1. orthorhombic Pd4Au (space group Immm, orthorhombic), (010) biaxial strain, ε∥ = +1.5%, ε⊥ = 0: hybrid DFT (HSE06) theoretical band gap 0.00 eV
2. hexagonal V2CGa (space group P63/mmc, hexagonal): DFT-PBEsol resistivity from phonons at 300 K (in the basal plane) 14.95 μΩ cm, resistivity from phonons at 300 K (along c) 32.36 μΩ cm, electron-phonon coupling constant λ 0.269, electrons' mean free path at 300 K 6.789 nm